Simulation summary

amorphous oxide with a metal composition of In:Ga:Zn = 1:1:2, O atom (bonded to 1 In, 1 Ga and 2 Zn; to 1 In and 3 Zn without the defect; 2.39 Å from the defect) at an O vacancy (charge 0; the missing O was bonded to 2 In and 1 Ga; nearest metals Ga at 1.5 Å, In at 1.7 Å, In at 2.2 Å, Ga at 3.3 Å and Ga at 3.5 Å) by r2SCAN (remark: such values missed their lab check; a learned potential made the glass) -> ¹⁷O quadrupolar coupling constant C_Q -3.83 MHz, EFG asymmetry parameter η 0.10
a-InZnO (In:Zn = 1:1), O atom (of a hydroxyl; neighbours In at 2.17 Å (which has 5 O), Zn at 2.18 Å (5 O), In at 2.36 Å (5 O); H at 0.985 Å; 0.98 Å from the defect) at interstitial H (charge -1; as a hydroxyl; nearest metals Zn at 2.5 Å, Zn at 2.5 Å, In at 2.6 Å, In at 2.9 Å and In at 3.1 Å) by HSE06 on r2SCAN geometries (remark: such values missed their lab check; a learned potential made the glass; it may ionize in a larger cell; metals trap two of the electrons, and in HSE06 such forms are almost never as stable as charge +1; includes a lasting rearrangement of the glass) -> ¹⁷O quadrupolar coupling constant C_Q -4.92 MHz, EFG asymmetry parameter η 0.40
a-GaZnO (Ga:Zn = 2:1), O atom (bonded to 3 Ga; 2.67 Å from the defect) at an O vacancy with one H 3.0 Å away (charge -1; as H on metal; the missing O was bonded to 2 Ga and 2 Zn; the metals nearest to the vacant site are Ga at 1.1 Å, Ga at 1.7 Å, Zn at 2.5 Å, Ga at 3.2 Å and Zn at 3.4 Å) by HSE06 on r2SCAN geometries (remark: such values missed their lab check; a learned potential made the glass; metals trap two of the electrons; includes a lasting rearrangement of the glass) -> ¹⁷O quadrupolar coupling constant C_Q 6.35 MHz
amorphous oxide with a metal composition of In:Ga:Zn = 1:2:1, O atom (bonded to 1 In, 1 Ga and 1 Zn at 1.81 to 2.19 Å), pristine structure from quench run 7 by r2SCAN with semicore states (remark: such values missed their lab check; a learned potential made the glass) -> ¹⁷O quadrupolar coupling constant C_Q 5.24 MHz
amorphous oxide with a metal composition of In:Ga:Zn = 3:2:1, O atom (bonded to 2 In, 1 Ga and 1 Zn; to 2 In and 1 Ga without the defect; 2.51 Å from the defect) at interstitial H (charge -1; as H on metal; nearest metals In at 1.9 Å, In at 1.9 Å, Zn at 2.3 Å, In at 2.7 Å and Ga at 3.3 Å) by r2SCAN (remark: such values missed their lab check; a learned potential made the glass; usually not the lowest form at this charge) -> ¹⁷O quadrupolar coupling constant C_Q -1.56 MHz, EFG asymmetry parameter η 0.13
amorphous oxide with a metal composition of In:Ga:Zn = 2:1:3, O atom (bonded to 1 In and 3 Zn; 3.72 Å from the defect) at interstitial H (charge -1; as H on metal; nearest metals Zn at 1.7 Å, In at 1.9 Å, Zn at 2.9 Å, Zn at 3.4 Å and Ga at 3.5 Å) by LAK on r2SCAN geometries (remark: such values missed their lab check; a learned potential made the glass; usually not the lowest form at this charge; includes a lasting rearrangement of the glass) -> ¹⁷O quadrupolar coupling constant C_Q -1.87 MHz
amorphous In-Ga-Zn oxide (In:Ga:Zn = 2:3:1), O atom (bonded to 1 In and 2 Ga; 2.95 Å from the defect) at an O vacancy with one H 3.9 Å away (charge -1; as H on metal; the missing O was bonded to 1 In, 2 Ga and 1 Zn; the metals nearest to the vacant site are Zn at 1.5 Å, Ga at 1.8 Å, Ga at 2.1 Å, Zn at 2.6 Å and In at 3.6 Å) by HSE06 on r2SCAN geometries (remark: such values missed their lab check; a learned potential made the glass; metals trap two of the electrons, and in HSE06 such forms are almost never as stable as charge +1) -> ¹⁷O quadrupolar coupling constant C_Q 3.35 MHz
amorphous oxide with a metal composition of In:Ga:Zn = 5:1:3, O atom (neighbours Zn at 1.90 Å (which has 4 O), Zn at 2.01 Å (4 O), Zn at 2.03 Å (4 O), In at 2.29 Å (5 O); 3.36 Å from the defect) at an O vacancy (charge +2; the missing O was bonded to 2 In and 2 Zn; nearest metals In at 2.1 Å, Zn at 2.4 Å, In at 2.6 Å, Zn at 2.8 Å and Zn at 2.8 Å) by HSE06 on r2SCAN geometries (remark: such values missed their lab check; a learned potential made the glass; includes a lasting rearrangement of the glass) -> ¹⁷O quadrupolar coupling constant C_Q 4.51 MHz, EFG asymmetry parameter η 0.64
amorphous In-Ga-Zn oxide (In:Ga:Zn = 1:4:1), O atom (bonded to 2 Ga and 1 Zn; 3.91 Å from the defect) at interstitial H (charge +1; as a hydroxyl; nearest metals Ga at 2.4 Å, Ga at 2.4 Å, Ga at 2.7 Å, In at 3.1 Å and Ga at 3.1 Å) by HSE06 on r2SCAN geometries (remark: such values missed their lab check; a learned potential made the glass) -> ¹⁷O quadrupolar coupling constant C_Q -5.01 MHz
amorphous Ga2O3, O atom (bonded to 3 Ga; 2.69 Å from the defect) at an O vacancy (charge +2; the missing O was bonded to 4 Ga; nearest metals Ga at 2.1 Å, Ga at 2.2 Å, Ga at 2.3 Å, Ga at 2.5 Å and Ga at 3.4 Å) by r2SCAN (remark: such values missed their lab check; a learned potential made the glass) -> ¹⁷O quadrupolar coupling constant C_Q 4.75 MHz, EFG asymmetry parameter η 0.79
amorphous In-Ga-Zn oxide (In:Ga:Zn = 4:1:1), O atom (bonded to 1 In, 1 Ga and 2 Zn at 1.90 to 2.14 Å), defect-free, quenched sample 7 by r2SCAN with semicore states (remark: such values missed their lab check; a learned potential made the glass) -> ¹⁷O quadrupolar coupling constant C_Q 2.94 MHz
amorphous In-Ga oxide (In:Ga = 1:2), O atom (bonded to 3 Ga at 1.84 to 1.90 Å), defect-free, quenched sample 7 by LAK on r2SCAN geometries (remark: such values missed their lab check; a learned potential made the glass) -> ¹⁷O quadrupolar coupling constant C_Q 5.76 MHz
amorphous oxide with a metal composition of In:Ga:Zn = 1:3:2, O atom (bonded to 1 In and 2 Zn; 2.85 Å from the defect) at an O vacancy (charge 0; the missing O was bonded to 2 In, 1 Ga and 1 Zn; nearest metals In at 1.8 Å, Zn at 1.9 Å, In at 2.3 Å, Zn at 3.2 Å and Ga at 3.2 Å) by LAK on r2SCAN geometries (remark: such values missed their lab check; a learned potential made the glass; includes a lasting rearrangement of the glass) -> ¹⁷O quadrupolar coupling constant C_Q 3.77 MHz
a-GaZnO (Ga:Zn = 1:5), O atom (bonded to 1 Ga and 3 Zn at 1.89 to 2.17 Å), pristine structure from quench run 7 by r2SCAN with semicore states (remark: such values missed their lab check; a learned potential made the glass) -> ¹⁷O quadrupolar coupling constant C_Q -2.57 MHz
a-InGaO (In:Ga = 3:1), O atom (bonded to 2 In and 1 Ga; 2.53 Å from the defect) at interstitial H (charge -1; as a hydroxyl; nearest metals Ga at 2.4 Å, In at 2.4 Å, In at 2.5 Å, In at 2.7 Å and In at 3.5 Å) by r2SCAN (remark: such values missed their lab check; a learned potential made the glass; metals trap two of the electrons, and in HSE06 such forms are almost never as stable as charge +1; includes a lasting rearrangement of the glass; the sign means little, as η is near 1) -> ¹⁷O quadrupolar coupling constant C_Q -4.23 MHz, EFG asymmetry parameter η 0.97
amorphous oxide with a metal composition of In:Ga:Zn = 1:1:4, O atom (bonded to 1 In and 3 Zn; 2.98 Å from the defect) at an O vacancy (charge 0; the missing O was bonded to 1 In and 3 Zn; nearest metals Zn at 1.5 Å, Zn at 1.6 Å, Zn at 1.6 Å, In at 2.4 Å and Zn at 3.6 Å) by LAK on r2SCAN geometries (remark: such values missed their lab check; a learned potential made the glass) -> ¹⁷O quadrupolar coupling constant C_Q -3.02 MHz